Sn2WTi (P-3m1, no. 164) by r2SCAN meta-GGA -> density 8.09 g/cc, energy relative to the most stable decomposition products 105 meV per atom, density of states at the Fermi energy 0.30 per eV per atom
Li4TeO5 (I4/m) by r2SCAN meta-GGA -> density 4.27 g/cc, energy relative to the most stable decomposition products 21 meV per atom, cohesive energy per atom 4.16 eV/atom
IrNiMnScY (Pnma, no. 62) by r2SCAN meta-GGA -> density 8.06 g/cc, energy relative to the most stable decomposition products 32 meV per atom, cohesive energy per atom 5.22 eV/atom, density of states at the Fermi energy 0.47 per eV per atom
W3Si4 (I4/mmm) by r2SCAN meta-GGA -> density 11.46 g/cc, energy relative to the most stable decomposition products -3 meV per atom, cohesive energy per atom 6.35 eV/atom, density of states at the Fermi energy 0.15 per eV per atom
Ti2Zn2O5 (C2/m, no. 12) by r2SCAN+U -> density 4.73 g/cc, energy relative to the most stable decomposition products 53 meV per atom, density of states at the Fermi energy 0.04 per eV per atom
GaIn2Hf3 (Pmm2, no. 25) by r2SCAN meta-GGA -> density 11.37 g/cc, energy relative to the most stable decomposition products 45 meV per atom, cohesive energy per atom 4.78 eV/atom, density of states at the Fermi energy 0.53 per eV per atom
Li2Fe2Os2O9 (P-3c1) by r2SCAN meta-GGA -> density 7.16 g/cc, energy relative to the most stable decomposition products 29 meV per atom, cohesive energy per atom 5.17 eV/atom
AlGaInFeO6 (P3m1, no. 156) by r2SCAN+U -> density 5.65 g/cc, energy relative to the most stable decomposition products 83 meV per atom
CaCu3GeTc3O12 (R-3, no. 148) by r2SCAN+U -> density 6.38 g/cc
MnFeAl (P4/mmm) by r2SCAN meta-GGA -> density 5.77 g/cc, energy relative to the most stable decomposition products 93 meV per atom, cohesive energy per atom 3.97 eV/atom, density of states at the Fermi energy 0.65 per eV per atom
SiBI7 (R3, no. 146) by r2SCAN meta-GGA -> density 3.73 g/cc, energy relative to the most stable decomposition products 8 meV per atom, cohesive energy per atom 2.46 eV/atom
Zn2Mn6CN (P4/mmm, no. 123) by r2SCAN meta-GGA -> density 6.42 g/cc, energy relative to the most stable decomposition products -7 meV per atom, cohesive energy per atom 3.72 eV/atom, density of states at the Fermi energy 0.36 per eV per atom
Al3ZnO5 (P21/m, no. 11) by r2SCAN meta-GGA -> density 3.82 g/cc, energy relative to the most stable decomposition products 77 meV per atom, cohesive energy per atom 5.83 eV/atom, density of states at the Fermi energy 0.02 per eV per atom
Sc8As2S15 (P-1), no spin by r2SCAN+rVV10 -> density 3.12 g/cc, cohesive energy per atom 5.21 eV/atom
VGa3O6 (Pna21, no. 33) by r2SCAN+U -> density 5.75 g/cc, energy relative to the most stable decomposition products 16 meV per atom
Sn2GeO6 (P-31m, no. 162) by r2SCAN+rVV10 -> density 6.99 g/cc, energy relative to the most stable decomposition products 223 meV per atom, cohesive energy per atom 4.83 eV/atom
ZrSr3O5 (P-4n2, no. 118) by r2SCAN meta-GGA -> density 4.98 g/cc, energy relative to the most stable decomposition products 53 meV per atom, cohesive energy per atom 6.07 eV/atom
Fe5NiB16N16S6 (C2, no. 5) by r2SCAN meta-GGA -> density 2.73 g/cc, energy relative to the most stable decomposition products 21 meV per atom, cohesive energy per atom 6.16 eV/atom, density of states at the Fermi energy 0.06 per eV per atom
PtSnO (P-1) by r2SCAN+rVV10 -> density 12.20 g/cc, energy relative to the most stable decomposition products 93 meV per atom, cohesive energy per atom 5.27 eV/atom, density of states at the Fermi energy 0.15 per eV per atom
Hf3CrN5 (C2/m, no. 12) by r2SCAN meta-GGA -> density 10.83 g/cc, energy relative to the most stable decomposition products 11 meV per atom, cohesive energy per atom 6.81 eV/atom
PdNaKTe2 (Cmc21, no. 36) by r2SCAN+rVV10 -> density 4.75 g/cc, cohesive energy per atom 3.15 eV/atom
WIn2CuO4 (P-1, no. 2) by r2SCAN meta-GGA -> density 8.11 g/cc, energy relative to the most stable decomposition products 76 meV per atom, cohesive energy per atom 5.01 eV/atom, density of states at the Fermi energy 0.09 per eV per atom
SnZnCaN2 (R-3m, no. 166) by r2SCAN meta-GGA -> density 5.36 g/cc, energy relative to the most stable decomposition products 47 meV per atom, cohesive energy per atom 3.75 eV/atom
MgLa2SiO6 (R-3, no. 148) by r2SCAN meta-GGA -> density 6.40 g/cc, energy relative to the most stable decomposition products 40 meV per atom, cohesive energy per atom 6.56 eV/atom